{"formula": "PuGe3", "sg": "P4/mmm, No. 123", "xc": "LDA", "remark": "doubtful: it includes the strain energy of another functional's geometry", "E_f [eV atom⁻¹]": -0.53}
{"formula": "In3AlP3As", "sg": "Amm2, No. 38", "xc": "PBEsol", "E_f [eV atom⁻¹]": -0.26}
{"formula": "In4Al2NSb5", "sg": "Pm", "xc": "PBEsol", "E_f [eV atom⁻¹]": 0.05}
{"formula": "Na3PTe4", "sg": "Pmn2_1, No. 31", "xc": "LDA", "remark": "doubtful: it includes the strain energy of another functional's geometry", "E_f [eV atom⁻¹]": -0.42}